## orthorhombic Ta<sub>5</sub>Al in Cmmm, #65, +1.5% uniaxial strain along [010]
DFT (r2SCAN) results
first-shell Ta bond distance (max.): 3.420 angstrom
average transverse strain: -0.511 %

## Ta3NbRu3Co in Amm2
DFT (r2SCAN) results
first-shell Ta bond distance (max.): 3.188 angstrom

## monoclinic ordered TiTaSe<sub>3.5</sub>Te<sub>0.5</sub> in Pm, #6, -3% biaxial strain in the (001) plane
r2SCAN+D3(BJ) results
first-shell Ta bond distance (max.): 2.589 angstrom
strain along the (001) plane normal: 1.723 %

## orthorhombic Ta<sub>3</sub>Mo<sub>5</sub> in Imm2, #44, -1% biaxial strain in the (100) plane
DFT (r2SCAN) results
first-shell Ta bond distance (max.): 3.227 angstrom
strain along the (100) plane normal: 0.694 %

## monoclinic RbTaP<sub>2</sub>O<sub>8</sub> in C2/m, #12, +0.5% uniaxial strain along [001]
hybrid DFT (HSE06) results
first-shell Ta bond distance (max.): 1.965 angstrom

## triclinic TaMo<sub>4</sub>Se<sub>10</sub> in P1, #1, at 4.5 GPa
r2SCAN+D3(BJ) results
first-shell Ta bond distance (max.): 2.550 angstrom
ΔV/V<sub>0</sub>: -7.250 %

## LiLa2TaO6 in P21/c, at 3 GPa
hybrid DFT (HSE06) results
first-shell Ta bond distance (max.): 1.984 angstrom
ΔV/V<sub>0</sub>: -2.761 %

## orthorhombic TaMoAsP in Imm2, #44
DFT (r2SCAN) results
first-shell Ta bond distance (max.): 2.623 angstrom

## Na3TaF8 in C2/c, at 4 GPa
DFT (r2SCAN) results
first-shell Ta bond distance (max.): 2.045 angstrom
ΔV/V<sub>0</sub>: -6.265 %

## orthorhombic TaGe<sub>2</sub> in Pnma, #62, +0.5% uniaxial strain along [100]
DFT (r2SCAN) results
first-shell Ta bond distance (max.): 2.908 angstrom
average transverse strain: -0.139 %

## monoclinic TaVSi<sub>6</sub>C<sub>8</sub> in Pm, #6, +1.5% uniaxial strain along [100]
DFT (r2SCAN) results
first-shell Ta bond distance (max.): 2.100 angstrom
average transverse strain: -0.254 %

## orthorhombic Ta<sub>9</sub>Cu in Cmmm, #65, at 3 GPa
DFT (r2SCAN) results
first-shell Ta bond distance (max.): 3.336 angstrom
ΔV/V<sub>0</sub>: -1.490 %

## orthorhombic Ta<sub>3</sub>Ru<sub>3</sub>Pd<sub>2</sub> in Pmmm, #47
DFT (r2SCAN) results
first-shell Ta bond distance (max.): 2.966 angstrom

## Y2TaCo2 in Immm, +1.5% biaxial strain in the (001) plane
DFT (r2SCAN) results
first-shell Ta bond distance (max.): 2.483 angstrom
strain along the (001) plane normal: -1.444 %

## monoclinic TaMo<sub>2</sub>S<sub>3</sub>Se<sub>3</sub> in Cm, #8, +1.5% biaxial strain in the (001) plane
r2SCAN+D3(BJ) results
first-shell Ta bond distance (max.): 2.582 angstrom
strain along the (001) plane normal: -0.480 %

## Ti10TaNb in C2/m, +2.4% biaxial strain in the (001) plane
DFT (r2SCAN) results
first-shell Ta bond distance (max.): 2.961 angstrom
strain along the (001) plane normal: -3.938 %

## orthorhombic TaNb<sub>2</sub>MoW<sub>12</sub> in Fmmm, #69, at 8 GPa
DFT (r2SCAN) results
first-shell Ta bond distance (max.): 2.741 angstrom
ΔV/V<sub>0</sub>: -2.591 %

## orthorhombic TiTaRe<sub>3</sub> in Fmm2, #42, at 5 GPa
DFT (r2SCAN) results
first-shell Ta bond distance (max.): 2.732 angstrom
ΔV/V<sub>0</sub>: -1.644 %

## orthorhombic ZrTa<sub>4</sub>Mo in Amm2, #38, -1.5% biaxial strain in the (010) plane
DFT (r2SCAN) results
first-shell Ta bond distance (max.): 3.427 angstrom
strain along the (010) plane normal: 1.840 %

## wolframite-type ScTaO<sub>4</sub> in P2/c, #13, +2.4% uniaxial strain along [010]
hybrid DFT (HSE06) results
first-shell Ta bond distance (max.): 2.140 angstrom

## 1T'-TaTe<sub>2</sub> in C2/m, #12, at 6 GPa
r2SCAN+D3(BJ) results
first-shell Ta bond distance (max.): 2.853 angstrom
ΔV/V<sub>0</sub>: -10.10 %

## TaPt2Se3Te3 in Cm, at 8 GPa
r2SCAN+D3(BJ) results
first-shell Ta bond distance (max.): 2.789 angstrom
ΔV/V<sub>0</sub>: -13.47 %

## LuTaSe4 in P2/c, at 2 GPa
hybrid DFT (HSE06) results
first-shell Ta bond distance (max.): 2.642 angstrom
ΔV/V<sub>0</sub>: -2.733 %

## monoclinic Ta<sub>2</sub>O<sub>5</sub> in C2/m, #12, -0.75% biaxial strain in the (010) plane
hybrid DFT (HSE06) results
first-shell Ta bond distance (max.): 2.059 angstrom